Simulation summary

[GGA-PBEsol] A15 Zr₃Sn, Sn-site Ge (GeSn), Ge doping level: 12.5%: DOS within ~0.4 eV of EF = 1.261 states/eV per atom
[r²SCAN] ThCr2Si2-type LaCo₂P₂, neutral P-site vacancy (VP), 25-atom host supercell (remark: doubtful: the run may have ended in a false, metastable or unconverged electronic or spin state): DOS within ~0.4 eV of EF = 0.675 states/eV per atom, DOS spin polarization near EF = 14.05 %, net spin magnetisation per cell = 1.284 μB, largest on-site spin moment = 0.386 μB
[PBE+D3(BJ)] NbHf₂S₂Te₄ (P3m1), S-site Se (SeS) (next to 3 Hf), substituted fraction x = 1/8: DOS within ~0.4 eV of EF = 0.458 states/eV per atom
[GGA-PBEsol] Zr4H7O (P-43m), Sc substituting for Zr, 1 in 8 (remark: doubtful): DOS within ~0.4 eV of EF = 0.218 states/eV per atom
[rev-vdW-DF2] 1T-PtTe₂, neutral H interstitial (Hᵢ), 27-atom host supercell: DOS within ~0.4 eV of EF = 0.389 states/eV per atom
[r²SCAN] CoNiAl₂ (Fm-3m), Co-site Ag (AgCo), substituted fraction x = 1/8: DOS within ~0.4 eV of EF = 0.275 states/eV per atom, DOS spin polarization near EF = 6.68 %, net spin magnetisation per cell = 9.257 μB, largest on-site spin moment = 1.200 μB
[DFT-LDA] C₂As₂Te (P-3m1), Te-site S (STe), substituted fraction x = 1/7: DOS within ~0.4 eV of EF = 0.253 states/eV per atom
[AM05] Zr₂TaC₂N (I4/mmm), neutral H interstitial (Hᵢ), 30-atom host supercell: DOS within ~0.4 eV of EF = 0.268 states/eV per atom
[r²SCAN] Nb₂Mo₄IrPt (Pm): DOS within ~0.4 eV of EF = 0.990 states/eV per atom
[DFT-LDA] SnPtSe₄ (P2/m): DOS within ~0.4 eV of EF = 0.146 states/eV per atom
[GGA-PBE] HfTaNbVC4 (R3m): DOS within ~0.4 eV of EF = 0.370 states/eV per atom
[DFT-LDA] WNbS2Se2 (P3m1), neutral Li interstitial, 24-atom cell (remark: doubtful): DOS within ~0.4 eV of EF = 0.303 states/eV per atom